First-principles data

DFT (r2SCAN) predicts that Nd<sub>2</sub>TcN<sub>3</sub> in Immm, No. 71 has a crystal density of 8.05 g cm⁻³, a signed distance to the hull of all other phases (positive above) of 18 meV atom⁻¹ and an electronic density of states at the Fermi level N(E<sub>F</sub>) of 0.21 per eV per atom.